trigonal NbTaN (P3m1, No. 156) by revPBE -> computed band gap 0.00 eV
RhFe (Pm-3m), on the lattice of CoFe by GGA-PBEsol -> computed band gap 0.00 eV
tetragonal SnPbAg2Se4 (I-4, No. 82), +3.38% shear strain between [110] and [001] by HSE06@PBE -> computed band gap 1.13 eV
tetragonal FePd2Co (P4/mmm, No. 123) by r²SCAN -> computed band gap 0.00 eV
trigonal HfAsI (P3m1, No. 156), +2% biaxial strain in the (0001) plane by HSE (remark: doubtful: the step to a band edge, which was taken from another method's bands, may not hold here) -> computed band gap 2.02 eV
ZrPI, 2D slab, +1% biaxial strain in its plane by GGA-PBEsol -> computed band gap 1.67 eV
cubic Al3TiCo4 (Im-3m, No. 229) by PW91 -> computed band gap 0.00 eV
trigonal MoNbN2 (P-3m1, No. 164), -1% uniaxial strain along [0001] by TPSS -> computed band gap 0.00 eV
trigonal ordered In0.5Al0.5N (P3m1, No. 156), -1.5% uniaxial strain along [0001] by PBE0@PBE -> computed band gap 2.50 eV; vs measured: In0.5Al0.5N (alloy, wurtzite, P63mc): optical gap 2.56 eV (film, sputtered on sapphire, degenerate n-type 10^20-10^21 cm-3, Burstein-Moss shifted)
cubic ordered Mg0.75Cd0.25O (Pm-3m, No. 221), +1% biaxial strain in the (001) plane by DFT-LDA -> computed band gap 0.96 eV
CsCl-type RbI (Pm-3m, No. 221), +2% biaxial strain in the (001) plane, other dimensions held by GW (G₀W₀@PBE) -> computed band gap 5.41 eV; vs measured: unstrained RbI (NaCl structure, Fm-3m): band gap 6.3 eV
ReWSe4, 2D slab by r²SCAN -> computed band gap 0.00 eV